DFT results

Q: What does PET-OMat-S (machine-learned potential) give for Pt2AlGa in P4/mmm?
A: The volume is 15.0 Å³ per atom.

Task: estimate the PET-MAD-S 1.6 (machine-learned potential) result for Zn3CdAl2P2N8 in P1.
Answer: volume 10.8 Å³ per atom

Task: estimate the LDA result for InAl$_5$P$_4$Sb$_2$ in P3m1, no. 156.
Answer: volume 23.2 Å³ per atom

Q: What does BEEF-vdW give for Y$_2$Si$_2$S$_7$ in C2/m, no. 12?
A: The volume is 24.8 Å³ per atom.

Task: estimate the BEEF-vdW result for In$_3$AlGaSb$_5$ in Cm, no. 8.
Answer: volume 34.5 Å³ per atom

Q: What does r2SCAN give for Cs4K3RbTe4 in P-43m?
A: The volume is 54.3 Å³ per atom.

Q: What does PBEsol give for CuAgAl$_2$O$_4$ in P$\bar{3}$m1, no. 164 (2/2 SL)?
A: The volume is 10.4 Å³ per atom.

Q: What does r2SCAN give for RbSc2Cl7 in Cmmm (+3% biaxial strain in the (001) plane)?
A: The volume is 27.8 Å³ per atom.